Simulation summary

1. 1L-arsenene/ZrSiS interface: r2SCAN+rVV10 with HSE06 band edges (remark: this method failed a lab check: a barrier's change between two contacts, against spectra) φBn 1.24 eV, φBp 0.862 eV
2. SrS(100) grown on cubic BN(110): r2SCAN+rVV10 with HSE06 band edges valence band step from BN to SrS 2.56 eV, conduction band step from BN to SrS 0.181 eV
3. Ru7B3(0001)/Cu2HgSiS4(010) interface: r2SCAN+rVV10 with HSE06 band edges (remark: this method failed a lab check: a barrier's change between two metals on one substrate) φBn 0.582 eV, φBp 1.06 eV
4. interface of InxGa1−xAs (x = 0.3125) with Al0.75Ga0.25As0.6875Sb0.3125 (substrate: GaAs(001)): HSE06+SOC conduction band step from In0.3125Ga0.6875As to Al0.75Ga0.25As0.6875Sb0.3125 0.490 eV, valence band step from Al0.75Ga0.25As0.6875Sb0.3125 to In0.3125Ga0.6875As -0.0286 eV, calculated energy gap of In0.3125Ga0.6875As 0.878 eV, calculated energy gap of Al0.75Ga0.25As0.6875Sb0.3125 1.34 eV
5. Ta(110) on top of AlF3(01−12): r2SCAN+rVV10 (remark: this method failed a lab check: a work of adhesion's change between two substrates) work of separation W_sep 1.00 J/m2, W_adh (upper limit 2 × metal surface energy) 1.00 J/m2, Young's contact angle 130 deg
6. Cu(100)/La2Si2O7(001) interface: r2SCAN+rVV10 with HSE06 band edges (remark: this method failed a lab check: a barrier's change between two metals on one substrate) φBn 2.68 eV, φBp 4.27 eV
7. Ca2Si(100) grown on Si(111): r2SCAN+rVV10 with HSE06 band edges valence band step from Si to Ca2Si 0.432 eV, conduction band step from Si to Ca2Si -0.00708 eV
8. film of MoSi2(001) on hexagonal GaN(10-10): r2SCAN+rVV10 (remark: this method failed a lab check: work of separation) work of separation W_sep 2.80 J/m2
9. interface of InxGa1−xSb (x = 0.5) with InxAl1−xSb (x = 0.375) (substrate: In0.25Al0.75Sb(001)): HSE06+SOC conduction band step from In0.5Ga0.5Sb to In0.375Al0.625Sb 0.686 eV, valence band step from In0.375Al0.625Sb to In0.5Ga0.5Sb 0.292 eV, calculated energy gap of In0.5Ga0.5Sb 0.271 eV, calculated energy gap of In0.375Al0.625Sb 1.25 eV
10. interface of MgxZn1−xO (x = 0.1875) with MgxZn1−xO (x = 0.0625) (substrate: GaN(10−10)): HSE06+SOC conduction band step from Mg0.1875Zn0.8125O to Mg0.0625Zn0.9375O -0.150 eV, calculated energy gap of Mg0.1875Zn0.8125O 2.85 eV, calculated energy gap of Mg0.0625Zn0.9375O 2.61 eV
11. W3Nb deposited on Al2O3: r²SCAN (remark: a learned potential made the glass; this method failed a lab check: effective work function on HfO₂) Φm,eff 4.09 eV
12. Im-3m Li(100) on Pnnm CrB4(101): r2SCAN+rVV10 work of separation W_sep 2.35 J/m2, shortest nearest-neighbor distance across the interface 2.20 angstrom, contact potential difference Φ(Li) − Φ(CrB4) -2.22 eV
13. AlAuZn (F-43m): r²SCAN shear modulus G 19 GPa, modulus of elasticity in tension 53 GPa
14. film of MgO(100) on InGaSb2(001) [zincblende (100)]: r2SCAN+rVV10 work of separation W_sep 0.429 J/m2, shortest nearest-neighbor distance across the interface 1.97 angstrom, interfacial dipole energy -1.16 eV
15. ScAlN2(100) [wurtzite (11-20)] grown on CaCO3(10-11): r2SCAN+rVV10 with HSE06 band edges valence band step from CaCO3 to ScAlN2 1.93 eV, conduction band step from CaCO3 to ScAlN2 -0.995 eV
16. film of Sb2S3(100) on BaMg2As2(0001): r2SCAN+rVV10 work of separation W_sep 0.478 J/m2, shortest nearest-neighbor distance across the interface 2.50 angstrom, interfacial dipole energy 0.620 eV
17. BaMg2Bi2(0001) grown on ZnTe(110): r2SCAN+rVV10 with HSE06 band edges valence band step from ZnTe to BaMg2Bi2 0.926 eV, conduction band step from ZnTe to BaMg2Bi2 -0.537 eV
18. GaAs/AlAs on GaAs0.75P0.25(001): HSE06+SOC conduction band step from GaAs to AlAs -0.0706 eV, valence band step from AlAs to GaAs 0.597 eV, calculated energy gap of GaAs 1.36 eV, calculated energy gap of AlAs 1.89 eV [lab value: the interface of AlAs with GaAs: valence band offset = 0.535 eV (GaAs's edge is the higher, (001) face); the interface of GaAs with AlAs: conduction band offset = 0.29 eV (AlAs's edge is the higher, 300 K)]
19. Fd-3m Si(100) on P63mc GaN(11-20): r2SCAN+rVV10 with HSE06 band edges valence band step from GaN to Si 2.13 eV, conduction band step from GaN to Si 0.0438 eV [lab value: the interface of GaN with Si: valence band offset = 1.8 eV (in size), conduction band offset = 0.5 eV (in size)]
20. LaOF(100) grown on SrTiO3(100), coincidence cell 2: r2SCAN+rVV10 with HSE06 band edges valence band step from SrTiO3 to LaOF -0.150 eV, conduction band step from SrTiO3 to LaOF 2.91 eV
21. film of NbSe3(001) on AlSb(110): r2SCAN+rVV10 shortest nearest-neighbor distance across the interface 2.43 angstrom, interfacial dipole energy 0.192 eV
22. Ta3N5(001) grown on BaMoO4(101): r2SCAN+rVV10 with HSE06 band edges valence band step from BaMoO4 to Ta3N5 3.71 eV, conduction band step from BaMoO4 to Ta3N5 0.424 eV
23. interface between Pb and InP(001): r2SCAN with HSE06 band edges (remark: this method failed a lab check: a barrier's change between two contacts on one III–V crystal; this method failed a lab check: a barrier's change between two nitrides or other such compounds on Si or Ge) φBn 0.589 eV, φBp 0.747 eV
24. film of Sb(01-15) on Nb2C(100): r2SCAN+rVV10 work of separation W_sep 2.38 J/m2, shortest nearest-neighbor distance across the interface 2.26 angstrom, contact potential difference Φ(Sb) − Φ(Nb2C) 0.682 eV